DFT results

When the reaction O-H* + MoCl5 → O-MoCl4* + HCl at a full inhibitor layer of (dimethylamino)trimethylsilane (bound by SiMe3(NMe2) + H* → SiC3H9* + C2H7N; 3.1 per nm²), less one molecule per cell, on OH-covered m-HfO2(-111) (terminal hydroxyls: 2.3 nm⁻², bridging hydroxyls: 2.3 nm⁻²) (1.31 nm² slab cell, gas phase at 10 Pa) is calculated with transition-state theory on optB88-vdW//r²SCAN+rVV10 (remark: not checked against measurements; from a constrained structure, not a true saddle; the reference layer relaxed to a lower form; with estimated vibrations), the log10 of the net rate per site in s⁻¹, ignoring competing reactions (250 °C) is 3.9, the log10 of the net rate per site in s⁻¹, ignoring competing reactions (400 °C) is 3.4 and the log10 of the net rate per site in s⁻¹, ignoring competing reactions (550 °C) is 3.1.